Computed values

| Crystal | System | Functional | Remark | min. Al-Ru bond distance [angstrom] | Maximum bond distance r<sub>max</sub>(Al–Ru) [angstrom] | Shortest Al–Al bond length [angstrom] | Largest bonded Al–Al distance [angstrom] | Smallest r(Al–O) to the adsorbed species [angstrom] | Al-O bond length to adsorbate (max) [angstrom] |
|---|---|---|---|---|---|---|---|---|---|
| bare, unpassivated (110) RuAl | surface Al atom (bonded to 6 Ru and 3 Al, and to 2 O and Ru of the adsorbate; 0.1 Å below the adsorbate-free surface's top heavy atom; one of 2 alike) beside intact adsorbed RuO4, adsorbed at a surface density of 1.00 × 10¹⁴ per cm² | r²SCAN+rVV10 | partly dissociated, with a bond stretched by over 18%; at best metastable, as a reacted form is lower | 2.42 | 2.78 | 2.80 | 2.93 | 2.01 | 2.02 |